Simulation summary

We ran DFT (r2SCAN) on the (100) surface plane of cubic magnesium silver antimonide (MgAgSb) [F-43m] and found that its surface energy is 0.65 J/m².
We ran DFT (r2SCAN) on tetragonal beryllium silicate (Be2SiO4) [I-42d] (temperature: 300) and found that its lattice thermal conductivity in its best direction at 300 K by the Boltzmann equation in r2SCAN is 85.60 W/(m K), its mean lattice thermal conductivity with one isotope of each element at 300 K by the Boltzmann equation in r2SCAN is 86.25 W/(m K), its share of the heat-carrying phonons' scattering that is by four-phonon collisions at 300 K by the Boltzmann equation in r2SCAN is 2.0 %, its free path beyond which half of the heat is carried at 300 K by the Boltzmann equation in r2SCAN is 124.7 nm, its lattice thermal conductivity along a at 300 K by the Boltzmann equation in r2SCAN is 85.60 W/(m K) and its lattice thermal conductivity along b at 300 K by the Boltzmann equation in r2SCAN is 85.60 W/(m K).
We ran DFT-PBEsol on Sc2O [P-3m1] and found that its shear modulus is 43 GPa and its Young's modulus is 115 GPa.
When trigonal ordered Ga0.25Al0.75P [P3m1] is calculated with hybrid DFT (HSE06), the volume is 20.5 Å³ per atom.
When rhombohedral Mo3Re2Tc3 [R32] is calculated with DFT (r2SCAN), the density is 13.17 g/cm³, the energy above competing phases is 36 meV/atom, the cohesive energy is 6.32 eV/atom and the states at Fermi level is 0.84 per eV per atom.
When monoclinic Ba2AuP [P21/m] is calculated with r2SCAN+rVV10, the density is 6.51 g/cm³, the energy above competing phases is 57 meV/atom and the cohesive energy is 3.99 eV/atom.
When tetragonal CuAlGeSiAs4 [I-4] is calculated with HSE06 with independent particles, at long wavelengths, the long-wave birefringence by independent particles on HSE06's bands is 0.056 and the long-wave refractive index by independent particles on HSE06's bands is 3.32.
When monoclinic Ag2Zn2Fe(PO4)3 [Cc] is calculated with r2SCAN+U, the bulk modulus is 132 GPa.
When Ni5Al6O14 [P2/m] (temperature: 300) is calculated with DFT (r2SCAN) (remark: without scattering by spins), the mean lattice thermal conductivity with one isotope of each element at 300 K by the Boltzmann equation in r2SCAN is 17.32 W/(m K).
We ran HSE06 with independent particles on rhombohedral chromium trihydride (CrH3) [R-3c] (wavelength: 193) and found that its absorption coefficient at 193 nm on HSE06's bands is 89.75 per μm, its electronic permittivity by independent particles on HSE06's bands is 5.30 and its Abbe number on HSE06's bands is 11.0.
We ran DFT (r2SCAN) on monoclinic Cs2Cr3Hf4Si3O24 [C2] and found that its bulk modulus is 88 GPa.
When LiCuAl4 [P4/mmm] is calculated with DFT (r2SCAN), the phonon-limited resistivity at 300 K along the best direction is 8.63 μΩ cm, the ratio of the highest to the lowest resistivity by direction is 1.72, the phonon-limited resistivity at 77 K by Ziman's formula in r2SCAN is 1.00 μΩ cm, the rise of the phonon-limited resistivity with temperature at 300 K in r2SCAN is 0.398 % per K, the Drude lifetime of the electrons at 300 K in r2SCAN is 14.9 fs and the plasma energy in r2SCAN is 5.73 eV.